Crystal & Space group & Case & Functional & Iodine Bader net charge at a total defect charge of +1 [e] & Iodine Bader net charge at a total defect charge of -1 [e] \\
\hline
stibnite antimony sulfide & Pnma & I_S defect, 4c site, 3-fold coordinated by antimony, average site–Sb distance 2.63 Å & r²SCAN+rVV10 & -0.34 & -0.39 \\